According to PBEsol on r²SCAN geometries, a Na_{i} center in cubic Ni3Si (trinickel silicide) in Pm-3m (remark: not checked against measurements; it pushes an atom of Ni off its site) has a solution energy (against bulk Na) of 6.27 eV.
At the HSE06 level, a Sb_{B} center in cubic boron monoarsenide in F-43m (lowest-energy configuration for each charge state) (remark: not checked against measurements) shows a relaxation volume (charge +1, Fermi level at the valence band top) of 25.1 Å³, a relaxation volume (charge +1, Fermi level at the conduction band bottom) of 24.0 Å³, a slope of the formation energy with tensile biaxial strain in the (001) plane (charge +1, Fermi level at the valence band top) of -347 meV/% and a slope of the formation energy with tensile strain under uniaxial stress along [110] (charge +1, Fermi level at the valence band top) of -170 meV/%.
According to r²SCAN+rVV10, anatase TiO2 with 1 Zn for Ti and 2 F for O in 16 formula units (lowest arrangement found, stress-free, space group P-4m2) (remark: not checked against measurements) has a shortest lattice constant of 3.788 Å, a middle lattice constant of 3.788 Å, a longest lattice constant of 9.533 Å, a volume per formula unit of 34.20 Å³ and a largest displacement from an ideal site of 0.25 Å.
According to r²SCAN-D4//ωB97X-D3(BJ), the gas-phase oxidative addition Ir(EtCp) + Cl2 → Ir(EtCp)Cl2 (remark: the same calculation in ωB97M-V missed its lab check on transition metals' reaction enthalpies; strong spin-orbit coupling is left out) has a reaction enthalpy at 298 K of -605.3 kJ/mol.